Simulation summary

| crystal | symmetry | theory | rms Fermi velocity √⟨v_F²⟩ [×10⁶ m/s] | Allen–Dynes logarithmically averaged phonon energy [meV] | Allen–Dynes root-mean-square phonon frequency ω_2 [meV] | Eliashberg function moment 2∫ω α²F(ω) dω [meV²] | median phonon energy weighted by α²F(ω)/ω [meV] | high-energy cut-off of the phonon spectrum [meV] |
|---|---|---|---|---|---|---|---|---|
| Zr3GaC | Cmcm | DFT-r2SCAN | 0.40 | 19 | 26 | 290 | 19 | 69 |
| SrRhGa4 | Pmma | DFT-r2SCAN | 0.68 | 11 | 14 | 88 | 12 | 41 |